- AsAlN2 (P3m1): r2SCAN formation energy from the elements -0.31 eV atom⁻¹
- CdCaGe (#189): r2SCAN formation energy from the elements -0.57 eV atom⁻¹
- Al2GeSiO7 (#8): WC formation energy from the elements -2.70 eV atom⁻¹
- TaRuCoAl (P4mm): PBE formation energy from the elements -0.48 eV atom⁻¹
- HfSi3O8 (C2): PBE formation energy from the elements -2.74 eV atom⁻¹
- ZnHgSe2 (#156): PBE+D3(BJ) formation energy from the elements -0.37 eV atom⁻¹
- NaMoS3 (Pm-3m): LDA formation energy from the elements -0.59 eV atom⁻¹
- ZrS2 (Fm-3m): SCAN (remark: doubtful: it includes the strain energy of another functional's geometry) formation energy from the elements -1.52 eV atom⁻¹; vs lab value: ZrS2 (hexagonal, P-3m1): formation enthalpy -577.4 kJ/mol (298 K)
- GeSiO4 (P-421m): LAK formation energy from the elements -2.33 eV atom⁻¹
- Hf4Si3Ge (#10): PBE formation energy from the elements -0.45 eV atom⁻¹
- GaInBN3 (#156): PET-OMAD-S (machine-learned potential) formation energy from the elements -0.17 eV atom⁻¹
- MnZr6Te2 (#189): PBE (remark: doubtful) formation energy from the elements -0.51 eV atom⁻¹
- K2MgGeO4 (F-43m): MACE-MPA-0 (machine-learned potential) formation energy from the elements -2.03 eV atom⁻¹
- Zn2MgO3 (#156), ordered, space group P3m1, 33% unlike pairs: AM05 (remark: doubtful: it includes the strain energy of another functional's geometry) formation energy from the elements -1.82 eV atom⁻¹
- Ga6N5P (#156): PBE+D3(BJ) formation energy from the elements -0.40 eV atom⁻¹
- Ti3HfO8 (#10): SCAN (remark: doubtful: it includes the strain energy of another functional's geometry) formation energy from the elements -3.51 eV atom⁻¹